Simulation summary

When Pm-3m HoRh(110) on Fd-3m Mg2GeO4(110) is calculated with r2SCAN+rVV10 (remark: this method failed a lab check: work of separation), the work of separation W_sep is 2.81 J/m^2.
When R-3 Y6WO12 (01-12)/P21/m ZrSe3 (001) is calculated with r2SCAN+rVV10, the work of separation W_sep is 0.415 J/m^2, the shortest nearest-neighbor distance across the interface is 2.86 Å and the interface dipole Δ is -0.363 eV.